DFT results

orthorhombic PtSi in Pnma by optB88-vdW -> theoretical band gap 0.00 eV [lab value: band gap = 0 eV (B31, a metal, no gap)]
TiTaNbC3 in I4mm by PBEsol -> bulk modulus 311 GPa
(010)-oriented InI surface in Cmcm, 18.6 Å thick layer by r2SCAN -> ionization potential 4.86 eV
C15 SrAl2, neutral aluminum interstitial (Al(i)), 24-atom host supercell by PBEsol -> largest shift of a host atom 0.638 Å